DFT results

N₂H₄(ads) → 2 NH₂(ads) on Mo(110) with 5.3 preadsorbed Cl atoms per nm² (supercell area of 1.12 nm²) was studied in harmonic transition-state theory on optB88-vdW//rev-vdW-DF2 (remark: the same calculation in rev-vdW-DF2 missed its lab check on clean surfaces' barriers; the layer rearranges into a higher form than its reference, and a lower one may exist; any barrier to entering the layer is left out), where its log10 of the reaction probability per collision from the gas (300 °C, if the layer doesn't block it) equals 0.0.
Interstitial Fe in β-Si3N4 [P63/m] (neutral, 2 unpaired electrons, averaged over directions) was studied in PBEsol (partly with r2SCAN force constants) + T-matrix and Boltzmann transport (remark: the same calculation in r2SCAN missed its lab check; leaves out scattering by the defect's spin or reorientation; may not be converged in the phonon mesh; this method makes the pure crystal's conductivity far too high; rough, as an atom is too loosely held to be harmonic), where its lattice thermal conductivity at 300 K (1e17 defects/cm³) equals 163 W/(m K), its lattice thermal conductivity at 300 K (1e18 defects/cm³) equals 160 W/(m K), its lattice thermal conductivity at 300 K (1e19 defects/cm³) equals 146 W/(m K), its lattice thermal conductivity at 300 K (1e20 defects/cm³) equals 95.9 W/(m K) and its lattice thermal conductivity at 300 K (1e21 defects/cm³) equals 32.0 W/(m K).